First-principles data

Crystal	Case	Method	Remark	Result
heavily Be-doped 4H-SiC (P6_3mc) with 6.25% substitution on the C sublattice (3.0×10²¹ cm⁻³)	periodic array of neutral dopants, site beside 4 Si (quasi-cubic), at the undoped r2SCAN lattice, site symmetry 3m, no spin-orbit coupling	LAK on r²SCAN geometries	not checked against measurements; another form is close in energy, and other methods may prefer it	energy shift of the bottom of the conduction band on doping, with the cores of the host atoms lined up 0.184 eV; conduction-band-edge spectral weight after doping 93 %; Be contribution to the conduction band minimum 1.9 %; difference in conduction band edge energy between spin channels (minority minus majority) 0.016 eV
2H-MoTe₂:N (P63/mmc, [N] = 4.1×10²⁰ cm⁻³, 1.56% of Te sites)	bulk layered crystal, periodic array of neutral dopants, at the undoped r2SCAN+rVV10 lattice, no spin-orbit coupling	LAK on r²SCAN+rVV10 geometries	not checked against measurements	energy shift of the bottom of the conduction band on doping, with the cores of the host atoms lined up 0.050 eV; conduction-band-edge spectral weight after doping 88 %; N contribution to the conduction band minimum 0.2 %; difference in conduction band edge energy between spin channels (minority minus majority) 0.025 eV